Computed values

Within r2SCAN, Vac<sub>Ni</sub><sup>×</sup> (next to 3 Ni and 3 Se) in copper nickel selenide (CuNiSe<sub>2</sub>) (space group No. 156) (supercell size: 36 atoms) is found to have a DOS within ~0.4 eV of E<sub>F</sub> of 0.555 states/eV per atom. Within PBEsol, Co<sub>Ga</sub><sup>×</sup> in full-Heusler Co<sub>2</sub>MnGa (32-atom cell, chemical potentials of the pure elements) is found to have a defect formation energy of 1.40 eV. A neutral N vacancy in LiSiNO (space group Pca21) (32-atom cell, from the pure elements) was studied in PBE, where its defect formation energy equals 5.28 eV. The (0001) surface of AuAg3 (space group P63/mmc) (4.8 Å film) was studied in PBE, where its ⟨d<sub>NN</sub>⟩ equals 2.928 Å, its height difference between the highest and lowest nuclei in the film equals 2.458 Å and its min. internuclear distance equals 2.927 Å.